Computed values

At the PBEsol level, manganese aluminate (I41/amd, tetragonal) shows a calculated widest gap near the Fermi level of 2.176 eV and a calculated gap between filled and empty levels of 2.176 eV.
According to r2SCAN, a neutral In vacancy (site 1 of 2) in In2GaSb3 (P3m1) (24-atom cell, from the pure elements) has a defect formation energy of 2.66 eV.
According to LDA (VWN), a lead chloride(110) slab (Fm-3m, cubic) (9.8 Å thin film) (remark: doubtful: it includes the strain energy of another functional's geometry) has a surface energy of 0.25 J/m2.
According to PBEsol, a Sc2Ni2Sn(100) slab (P4/mbm, tetragonal) (10.5 Å thin film) has a density of states within about 0.2 eV of the Fermi level of 0.564 states/eV per atom.
According to r2SCAN, PbSi3C3Sn (Pm, monoclinic) has a density of states within about 0.4 eV of the Fermi level of 0.152 states/eV per atom.
According to PBEsol, a ZrSiC2(11-20) slab (R3m, rhombohedral) (6.6 Å thin film) has an ionization energy of 3.32 eV.
Experiment gives Al0.5In0.5P (alloy, F-43m) a smallest direct gap of 2.61 eV (film, 6e+17 carriers per cm³, p-type cladding layer in laser structure, photoreflectance). According to HSE06@PBE, an InAlP2(100) slab (P-4m2, tetragonal) (6.0 Å thin film) has a calculated smallest direct gap of 1.462 eV.
At the LDA level, a silicon-I(110) slab (slab thickness 9.6 Å, H-passivated) shows a surface energy relative to the bulk and H2 molecules of 0.040 J/m².
At the PBEsol level, a neutral Bi vacancy in Bi2Al4O9 (Pbam) (30-atom cell) shows a net spin moment of the cell of 1 μB and a largest spin moment on one atom of 0.287 μB.
According to MACE-MPA-0 (machine-learned potential), Zr2GeSi3N8 (Pm, monoclinic) has an energy of formation of -0.92 eV/atom.
According to PET-OMat-S (machine-learned potential), the (110) surface of PtNiGeSi (Pmm2) (9.5 Å film) has a surface energy of 0.54 J/m2.
According to PBEsol, CaPd2P2 (I4/mmm) has a density of states within about 0.2 eV of the Fermi level of 0.361 states/eV per atom.